First-principles data

MgZnO2 (R3m), (11-20) surface, 4.9 Å film
functional: PET-OMat-S (machine-learned potential)
E_surf: 1.14 J/m²

(010)-oriented PtZrSi surface (No. 62), 7.8 Å film
functional: revPBE
calculated energy gap: 0.00 eV

(110)-oriented zinc-blende indium monoantimonide surface, 7.0 Å film
functional: r²SCAN+rVV10
ionization potential (IP): 4.83 eV
expt.: ionisation energy 4.77 eV (single crystal, (110) face, 300 K, p-type, 5e14 cm-3, photoelectric emission)

ordered Ge₀.₅Si₀.₅O₂ (No. 113)
functional: AM05
calculated largest energy gap near the Fermi level: 2.925 eV
calculated E_LUMO − E_HOMO: 2.925 eV